First-principles data

intermetallic Ni$_7$Cu$_3$ [#12], (100) surface, film thickness 12.3 Å
functional: DFT (r2SCAN)
density of electronic states g(E) within roughly 0.2 eV on either side of the Fermi level: 0.971 states/eV per atom
spin polarization near the Fermi level: -68.08 %
largest single-site spin moment (m$_{max}$): 0.876 Bohr magnetons

VSnSSe3 [Pm], sheet, 2 layers
functional: DFT (r2SCAN)
density of electronic states g(E) within roughly 0.2 eV on either side of the Fermi level: 0.341 states/eV per atom

intermetallic ScAg$_2$Zn [#63]
functional: WC
density of electronic states g(E) within roughly 0.2 eV on either side of the Fermi level: 0.604 states/eV per atom

intermetallic Ca$_2$RhZn$_3$ [#194], (10$\bar{1}$0) surface, film thickness 4.6 Å
functional: DFT (LDA)
density of electronic states g(E) within roughly 0.2 eV on either side of the Fermi level: 0.535 states/eV per atom

intermetallic Ta$_3$V$_3$Rh$_2$ [#155]
functional: rMS-RPBEl
density of electronic states g(E) within roughly 0.2 eV on either side of the Fermi level: 0.681 states/eV per atom

MgMo4Ir5 [P4/mmm]
functional: HISS
density of electronic states g(E) within roughly 0.2 eV on either side of the Fermi level: 0.368 states/eV per atom

intermetallic W$_3$Ag$_2$ [#12], (110) surface, film thickness 8.4 Å
functional: DFT (PBEsol)
density of electronic states g(E) within roughly 0.2 eV on either side of the Fermi level: 0.925 states/eV per atom

Ca2MgNi2 [Immm], (100) surface, 6.2 Å film
functional: vdW-DF-cx
remark: doubtful
density of electronic states g(E) within roughly 0.2 eV on either side of the Fermi level: 0.586 states/eV per atom